Simulation summary

VS (P-6m2) | r2SCAN | CIELAB lightness L* 76 | a* coordinate in CIELAB color space 2 | b* -5 | CIELAB chroma 5
Al₈Pd₃Ca₃ (C2/m, no. 12) | r2SCAN | ρλ product along the least favorable axis 57.0 ×10⁻¹⁶ Ω m²
MnCuTlS₂ (I4̄m2, no. 119) | r2SCAN | conduction-band effective mass 0.39 m_0
BaPmAgTe3 (Cmcm) | HSE06 (remark: 4f levels left out) | computed bandgap energy 1.31 eV
Pd₆Ca₂Te (C2/m, no. 12) | r2SCAN | plasma frequency 3.33 eV | square root of the mean-square Fermi velocity 4.00 ×10⁵ m/s | resistivity–mean free path product (ρλ) 19.7 ×10⁻¹⁶ Ω m² | smallest intraband plasma frequency 2.89 eV | largest principal plasma frequency 3.96 eV | electrical resistivity times electron mean free path (ρ·λ) for transport along the best axis 14.8 ×10⁻¹⁶ Ω m²
KAg2Br3 (Pmmn) | r2SCAN+rVV10 | energy separation ΔE to the next valence band 0.00 eV
AlW₅V₆ (Immm, no. 71) | r2SCAN | DOS(EF) 0.71 per eV per atom
Cu₄SiP₈ (I4₁/a, no. 88) | r2SCAN | energy separation ΔE to the next valence band 0.00 eV